DFT results

crystal, space group, case, theory, result, experimental value
AlZnZr2, I4/mmm, -, PBEsol+SOC, calculated band gap 0.00 eV, -
(110)-oriented InRh2Fe surface, Fm-3m, 6.5 Å thick, HSE12s, electron work function 4.35 eV, -
V3Zn2O8, C2/m, "Nb substitutional on vanadium (site 1 of 2), 1-in-6 replacement", PBEsol, electronic DOS in a window of about ±0.4 eV centered on the Fermi energy 0.323 states/eV per atom; spin polarization P close to the Fermi level 38.44 %; total magnetization of the cell 1.964 μ_B; maximum site-projected spin moment 1.060 μ_B, -
(100)-oriented CeKSe4 surface, P4/nbm, 12.5 Å thick, PBEsol, γ_surf 0.55 J/m^2, -
Ti3CN2, P4/nmm, "neutral N vacancy defect (site 2 of 2), 48-atom supercell", HSE06, electronic DOS in a window of about ±0.4 eV centered on the Fermi energy 0.257 states/eV per atom, -
(010)-oriented Bi2CaO4 surface, Fdd2, 14.9 Å thick, LDA, E_vac − E_VBM 5.03 eV, -
monoclinic wolframite scandium niobate, -, "Au substitutional on Sc, 1-in-4 replacement", HSE06, ΔE_sub 11.65 eV, -
InZnY2, P4/mmm, -, PBEsol, E_form -0.47 eV/atom, -
Ga3Sr2, C2/c, -, r2SCAN, electronic DOS in a window of about ±0.4 eV centered on the Fermi energy 0.534 states/eV per atom, -
Cr3WHf2, R-3m, "neutral Cr vacancy defect, 24-atom supercell", r2SCAN, mean radial displacement of the defect's first coordination shell (positive outward) -0.029 angstrom; maximum host-atom displacement 0.123 angstrom, -
Pt2Ru, I4/mmm, -, EV93, electronic DOS in a window of about ±0.4 eV centered on the Fermi energy 1.370 states/eV per atom, -
antiperovskite InTi3N, -, "Zn substitutional on In, 1-in-8 replacement", r2SCAN, lattice parameter along the a axis 4.169 angstrom; mean dopant–neighbour distance over the 12 closest atoms 2.900 angstrom; atomic volume change ΔΩ/Ω0 -0.836 %, -
(010)-oriented TiMn2Se4 surface, Cm, 7.0 Å thick, r2SCAN, electron affinity (EA) 4.69 eV, -
Ba5RhAu2, Pbam, "(100) surface, 9.0 Å film", MS0, electron work function 2.30 eV, -
BiY6Mg5, Immm, "neutral Y vacancy defect (next to 2 Bi, 6 Mg and 6 Y), 24-atom supercell", r2SCAN, mean radial displacement of the defect's first coordination shell (positive outward) -0.097 angstrom; maximum host-atom displacement 0.360 angstrom, -
(010)-oriented SrCF surface, C2/m, 6.1 Å thick, LDA, calculated direct band gap 3.232 eV, -
AuMnY2C, P4/mmm, "N substitutional on C, 1-in-6 replacement", PBEsol, electronic DOS in a window of about ±0.4 eV centered on the Fermi energy 0.713 states/eV per atom; total magnetization of the cell 0.000 μ_B; maximum site-projected spin moment 2.227 μ_B, -
Hf6FeGe2, P31m, "neutral Hf vacancy (14-fold site), 27-atom cell, from the pure elements", r2SCAN+rVV10, E_f 2.81 eV, -
vanadyl molybdate, P4/n, "Fe substitutional on vanadium, 1-in-4 replacement", revPBE0, calculated ε(lowest unoccupied) − ε(highest occupied) 2.449 eV; total magnetization of the cell 7 μ_B; maximum site-projected spin moment 3.886 μ_B, -
(101)-oriented OsK2O2Cl4 surface, I4/mmm, 21.7 Å thick, HISS, calculated direct band gap 4.167 eV, -
vacancy-ordered double perovskite cesium tellurium bromide, -, "I substitutional on Br, 1-in-24 replacement", r2SCAN, lattice parameter along the a axis 11.11 angstrom; average distance from the dopant atom to the nearest neighboring atom 2.917 angstrom; atomic volume change ΔΩ/Ω0 1.174 %, -
TlSmS2, R-3m, -, HSE12, calculated band gap 0.00 eV, -
Al, R-3m, -, HSE06, calculated band gap 0.00 eV, "Al (Fm-3m): band gap 0 eV (a metal, no gap)"
(11-20)-oriented sodium hydrosulfide surface, R3m, 11.1 Å thick, r2SCAN+D4, calculated direct band gap 3.866 eV, -